r²SCAN+rVV10 run on Cs2TaI5Cl [No. 107] finished: electron density-of-states effective mass = 2.2 m_e, effective density of states for electrons at T = 300 K = 7.9e+19 per cm³, spacing of the two lowest conduction bands in the spin channel of the CBM = 0.06 eV, valence-band hole effective mass = 7.9 m_e, hole DOS effective mass = 5.5 m_e, 300 K effective density of valence-band states NV = 3.3e+20 per cm³
r²SCAN+U run on Li2VWO6 [No. 1] finished: electron density-of-states effective mass = 4.4 m_e, effective density of states for electrons at T = 300 K = 2.4e+20 per cm³, spacing of the two lowest conduction bands in the spin channel of the CBM = 0.08 eV, valence-band hole effective mass = 8.2 m_e, hole DOS effective mass = 9.7 m_e, 300 K effective density of valence-band states NV = 7.6e+20 per cm³